- monoclinic Sn2HfGeSi2N8 (space group No. 6), -0.8% biaxial strain parallel to (001): PET-OMAD-S (machine-learned potential) E_strained − E_unstrained 1.190 meV atom⁻¹, direction-averaged in-plane stress σip (positive for tension) -1.778 GPa
- orthorhombic ordered Sn0.5Ge0.5O2 (space group No. 65), +1.5% [100] uniaxial strain: PET-MAD-S 1.6 (machine-learned potential) E_strained − E_unstrained 2.593 meV atom⁻¹, axial stress under uniaxial loading (tensile positive) 5.203 GPa
- monoclinic Si5C3 (space group No. 6), -1% [100] uniaxial strain: MEAM (force field) E_strained − E_unstrained 0.859 meV atom⁻¹, axial stress under uniaxial loading (tensile positive) -2.187 GPa
- rhombohedral GeBi2Te4 (space group No. 160), -1.5% biaxial strain parallel to (0001): GFN1-xTB (tight binding) E_strained − E_unstrained 2.293 meV atom⁻¹, direction-averaged in-plane stress σip (positive for tension) -0.864 GPa
- monoclinic Mn2AlSb (space group No. 4), (100)-plane biaxial strain: +1.6%, cell clamped out of plane: PET-OMat-S (machine-learned potential) E_strained − E_unstrained 6.458 meV atom⁻¹, direction-averaged in-plane stress σip (positive for tension) 3.884 GPa
- monoclinic Co10Pd5Ni (space group No. 6), +1% [001] uniaxial strain: SevenNet-0 (machine-learned potential) E_strained − E_unstrained 0.749 meV atom⁻¹, axial stress under uniaxial loading (tensile positive) 1.916 GPa
- NiO (space group Fm-3m), -3% biaxial strain in the (110) plane, other dimensions held: rigid-ion Morse (force field) E_strained − E_unstrained 26.45 meV atom⁻¹, direction-averaged in-plane stress σip (positive for tension) -16.65 GPa
- sibirskite (CaHBO3), +1% biaxial strain parallel to (001): PBE E_strained − E_unstrained 0.724 meV atom⁻¹, direction-averaged in-plane stress σip (positive for tension) 1.267 GPa